reaction 2 NH* → NH2* + N* on Mo/N-terminated β-Mo2N(001) by rev-vdW-DF2 (remark: a much lower path may exist) → r(N···H) of the scissile bond in the transition structure 1.05 angstrom, length of the forming N-H bond in the transition state 1.77 angstrom, magnitude of the TS imaginary frequency with the slab atoms held fixed 133 cm-1, transition-state net Bader charge of the adsorbate -1.49 e, ZPE difference between transition state and initial state -0.03 eV